DFT results

| Compound | Case | Method | Remark | Vertical ionization energy [eV] | Adiabatic ionization energy [eV] | Vertical electron affinity [eV] | Adiabatic electron affinity (the anion is rearranged) [eV] | Anion vertical detachment energy (the anion is rearranged) [eV] |
|---|---|---|---|---|---|---|---|---|
| gaseous Ag(Me-amd) | name: (N,N'-dimethylacetamidinato)silver | ωB97M-V//ωB97X-D3(BJ) | not checked against measurements | 6.78 | 6.59 | 0.44 | 0.83 | 1.46 |